Calculated properties

r2SCAN predicts that ordered Hf2ZrAl0.25Ga0.75 (space group Fmm2, No. 42) (remark: doubtful: the cell and its end members may not have kept one structure) has an energy of mixing from Hf2ZrAl and Hf2ZrGa in the Pmm2 structure of 0.451 meV/atom.